{"compound": "3R-AlCuO2", "system": "+3% biaxial strain in the (10-10) plane", "method": "DFT-PBEsol", "calculated direct gap Eg,dir [eV]": 2.469}
{"compound": "Au2S4SiZn", "space_group": "#31", "system": "-3.6% biaxial strain in the (001) plane, other dimensions held", "method": "DFT-HSE06", "calculated direct gap Eg,dir [eV]": 2.378}